Calculations on Cu3In2GaS3Se3 (P31m) with DFT (r2SCAN) yield a density of states within about 0.4 eV of the Fermi level of 0.182 states/eV per atom.
Calculations on InCr₃O₄Cl₄ (Pmm2, no. 25) with LDA+U yield a calculated band gap of 1.37 eV.